PET-OMat-S (machine-learned potential) predicts that Fe substituting for Co in Mo3Co in Pm-3n (1 in 8) has a substitution energy of 0.09 eV.

PBEsol gives Ca10N4SeS3 in P1, triclinic (remark: doubtful) a hole conductivity effective mass (directional harmonic mean) of 1.594 mₑ.

SOGGA11 predicts that orthorhombic SnTi3 has an average DOS within approximately ±0.4 eV of the Fermi level of 1.167 states/eV per atom.

mBEEF gives the (010) surface of Ba2HgO2Br2 in C2/m (4.2 Å film) (remark: doubtful: it includes the strain energy of another functional's geometry) a specific surface energy of 0.33 J/m².

r2SCAN gives Ag substituting for Sb in chalcostibite CuSbS2 in Pnma (1 in 8) a substitution energy of 0.93 eV.

r2SCAN predicts that the (101) face of Pd2Co3Fe5 in P4/mmm, tetragonal (10.8 Å film) has a net magnetization of 2.16 μ_B/atom.

OFR2 gives the (100) face of Zn3SSeTe in Imm2, orthorhombic (10.1 Å film) (remark: doubtful: it includes the strain energy of another functional's geometry) a specific surface energy of 0.39 J/m².

HSE06 gives the (110) face of Zr3Sn2Se8 in C2/m, monoclinic (13.3 Å film) an E_vac − E_VBM of 5.59 eV.

r2SCAN predicts that the (001) surface of LaAuS2 in Pmma (17.3 Å film) has a calculated smallest valence-to-conduction band gap at the same k-point of 0.777 eV.

GAM gives the (010) face of Ti2Se3 in P21/m, monoclinic (7.0 Å film) (remark: doubtful: it includes the strain energy of another functional's geometry) a specific surface energy of 0.38 J/m².

mBEEF gives RhIrW in P21/m, monoclinic an average DOS within approximately ±0.2 eV of the Fermi level of 0.655 states/eV per atom.

r2SCAN+rVV10 gives MoTa2Ti in Immm, orthorhombic an average DOS within approximately ±0.4 eV of the Fermi level of 1.092 states/eV per atom.